When an O atom (bonded to 1 In and 2 Ga at 1.86 to 2.11 Å) in In-Ga-Zn oxide (amorphous, 2:2:1 metal atomic ratio) (defect-free, quenched sample 5) is calculated with HSE06 on r2SCAN geometries (remark: such values missed their lab check; a learned potential made the glass), the ¹⁷O QCC (C_Q) is 4.49 MHz.
We ran r2SCAN+rVV10 on the band of the symmetric N-H stretch of weakly hydrogen-bonded NH2 bonded to Si (5 modes per cell) at the reacting site before the step Mo(CO)6 → Mo(CO)5* + CO on β-Si3N4(0001) with 6.0 NH2 and 6.0 NH per nm² (1.5 nm² cell) (remark: such values missed their lab check in r2SCAN+rVV10; rough for a hydrogen-bonded group) and found that its ν_anh (Morse estimate) is 3340 cm-1.
When charge-compensated La-doped tetragonal HfO2 (P42/nmc) with La on 12.5% of cation sites and vacancies on 3.12% of O sites (stress-free, one quasi-random Hf28La4O62 cell) is calculated with DFT-LDA (remark: not checked against measurements; the tetragonal cell is distorted, and is tetragonal only on average; nearer to cubic than to tetragonal), the orientationally averaged ε∞ is 5.13.
When the gas-phase dissociative ionization e⁻ + SiMe2Cl2 → SiMe2Cl⁺ + Cl + 2 e⁻ is calculated with CCSD(T)//ωB97X-D3(BJ) (remark: not checked against measurements), the 0 K thermochemical threshold energy is 11.66 eV.